First-principles data

DFT (r2SCAN) run on tetragonal CaIn2Te4 [I-4, #82] finished: net magnetic moment μ = 0.00 μB per atom